First-principles data

Within DD-r²SCAN, interstitial Ti in zinc-blende GaAs (space group F-43m) (net spin 2 μB at charge +2 and 3 μB at charge +1) (remark: such values missed their lab check) is found to have a vertical transition energy for radiative electron capture, initial charge state +2 of 0.73 eV, a vertical photoionization energy for electron emission from charge state +1 of 0.95 eV, a photon energy of vertical emission on hole capture at charge +1, if radiative of 0.39 eV and a vertical photoionisation energy for hole release from charge state +2 of 0.62 eV.

a bilayer of GaSe-type GaInSe2 (Se-In-Ga-Se from the bottom) on SnSe2 with its upper layer shifted 1/6 of the cell's long diagonal from AbC CaaC stacking (labels start at the bottom plane, anions in upper case, common lattice imposed by strain, AbC AbbA falls at 1/3) was studied in r²SCAN+rVV10 (remark: not checked against measurements), where its energy relative to AbC AbbA stacking equals 48.35 meV per unit cell, its interlayer gap Δz between the interfacial atomic planes equals 3.567 angstrom and its potential step (top vacuum minus bottom vacuum) equals 289.5 mV.

Within r2SCAN, an O atom (of a hydroxyl; neighbours Ga at 1.97 Å (which has 4 O), In at 2.21 Å (6 O), In at 2.42 Å (6 O); H at 0.995 Å; 1.0 Å from the defect) at interstitial H (charge +1; as a hydroxyl; nearest metals Ga at 2.3 Å, In at 2.6 Å, In at 2.6 Å, Ga at 2.7 Å and Ga at 2.7 Å) in a-InGaO (In:Ga = 1:2) (remark: such values missed their lab check; a learned potential made the glass) is found to have a ¹⁷O quadrupole coupling C_Q (eQV_zz/h) of -3.74 MHz and a ηQ of 0.57.

Within r2SCAN, a Ga atom (with a share of the trapped electrons; neighbours O at 1.83, 1.92 and 1.94 Å; nearest metal Zn at 2.35 Å; 3.32 Å from the defect) at interstitial H (charge -1; as a hydroxyl; nearest metals Zn at 2.5 Å, Ga at 2.6 Å, Ga at 2.6 Å, Zn at 2.7 Å and Zn at 2.9 Å) in amorphous Ga-Zn oxide (Ga:Zn = 1:1) (remark: such values missed their lab check; a learned potential made the glass; metals trap two of the electrons) is found to have a C_Q(⁷¹Ga) of -32.5 MHz and a ηQ of 0.14.

Within r2SCAN, interstitial vanadium diffusion in RhSi (space group Pnma, No. 62) (cell setting with b < a < c) is found to have a Bader charge of V in the lowest-energy configuration of 0.92 e, a magnetic moment of V in the lowest-energy state of 0.98 μB, a defect-induced volume change upon relaxation, lowest-energy state of 19.7 Å^3, a d_min(V-Si) in the lowest-energy configuration of 2.27 angstrom and a d_min(V-Rh) in the lowest-energy configuration of 2.42 angstrom.

Within r2SCAN, an O atom (bonded to 3 Ga at 1.83 to 2.09 Å) in a-GaZnO (Ga:Zn = 5:1) (pristine, quenched model 8) (remark: such values missed their lab check; a learned potential made the glass) is found to have a ¹⁷O quadrupole coupling C_Q (eQV_zz/h) of 4.94 MHz and a ηQ of 0.72.

one Se atom on free-standing graphene with a four-atom hole (one C and its three neighbours) was studied in RPBE-D3(0) on r²SCAN+rVV10 geometries (remark: barely checked against measurements; a lower site may be missing), where its binding energy at the most stable site (relative to the free atom, positive if bound) equals 2.89 eV.

the gas-phase silylation reaction PtCl₂(CO)₂ + SiHCl₃ → Pt(SiCl₃)Cl(CO)₂ + HCl was studied in PBE0-D3(BJ)//ωB97X-D3(BJ) (remark: not checked against measurements; a lower saddle may exist), where its relative enthalpy ΔH of the singlet TS in step 1 of 2 at 298 K (separated reactants as zero) equals 114.8 kJ/mol.

the reaction TiCpCl3* → TiCpCl2* + Cl* on Al-terminated γ-TiAl(110) precovered with 5.8 C2H5 per nm² (supercell area of 1.37 nm²) was studied in harmonic transition-state theory on RPBE//rev-vdW-DF2 (remark: the surface itself rearranges; the layer rearranges into a higher form than its reference, and a lower one may exist; may include a further rebuilding of the surface; a lower path, on which other bonds change too, may exist; may be too fast, as any rise to the separated fragments isn't counted), where its log10 of the reactive sticking probability at 300 °C, assuming no blocking by the layer equals -25.8.

B–O bond cleavage in B(OH)₂-OSi(OH)₃ (a borosilicate glass cluster model) by OH⁻ in aqueous solution (2 additional explicit water molecules, 1 M etchant, associative mechanism) was studied in r²SCAN-D4/SMD//B3LYP-D4 (remark: this method missed its lab check), where its ΔG‡(25 °C, largest rise from reactants or any earlier minimum) equals 48.8 kJ/mol and its log10(k_Eyring/s⁻¹) per bond at 25 °C with 1 mol/L etchant equals 4.2.

Within HSE06 on r²SCAN geometries, interstitial Ge in amorphous ZrO₂ (charge 0 e, most stable site in each amorphous cell, cell-averaged) (remark: not checked against measurements; a learned potential made the glass; charge or spin leaves the guest in some cells) is found to have a solution energy (atomic Ge reference) of -1.19 eV.

sulfur grain boundary diffusion in fcc rhodium at the Σ9 (114)[11̄0] symmetric tilt GB was studied in PBEsol (remark: the same calculation in r2SCAN missed its lab check), where its diffusion activation energy along [11̄0], including any defect formation equals 1.15 eV, its diffusion activation energy along [221̄], including any defect formation equals 2.35 eV, its activation energy in the easiest direction minus the bulk value equals -1.36 eV and its Ea,gb(min) − Ea,bulk + ΔE_seg equals -2.31 eV.

Within HISS, an interfacial Ge dangling bond (Si₂Ge back-bonds) at SiO₂ on unstrained Si₀.₇₅Ge₀.₂₅(001) (1.4 Å into the Si0.75Ge0.25 from interface 1, total charge 0, reaction: Ge• + H2 → Ge-H + H) (remark: one path at one site in one model; an end point may not be fully relaxed; the same calculation in HSE06 missed its lab check) is found to have a reaction energy from isolated reactants to isolated products of 1.39 eV.

Within DD-PBE0 on r²SCAN geometries, an extra La atom in amorphous SiO2 of ordinary density, built by bond switching (charge +2, Fermi level at mid-gap, mean over cells' lowest sites) (remark: not checked against measurements; the glass is a bond-switching model) is found to have a solution energy (atomic La reference) of -5.71 eV.

Within HSE06 + transition-state theory with r²SCAN prefactors, H_i defect in amorphous Ga-Zn oxide, cation ratio Ga:Zn = 1:5 (independent structural model 2 with 150 atoms) (remark: a learned potential made the glass; the activation energy is too high, to judge by measurements) is found to have a log₁₀(D / cm² s⁻¹) in charge state +1 at 100 °C of -22.2, a log₁₀(D / cm² s⁻¹) in charge state +1 at 200 °C of -17.7, a log₁₀(D / cm² s⁻¹) in charge state +1 at 300 °C of -14.7 and a log₁₀(D / cm² s⁻¹) in charge state +1 at 400 °C of -12.6.

A vacancy–W defect pair (V(O)–W(Hf)) in m-HfO₂ (O site in a shell of 4 Hf, mean radius 2.20 Å, charge states 0 and -1 with net moments of 2 μB and 3 μB respectively, the -1 state being metastable) was studied in HISS (remark: this method missed its lab check), where its trap level Et − Ev (0/−) equals 5.95 eV and its trap depth Ec − Et (0/−) equals 0.63 eV.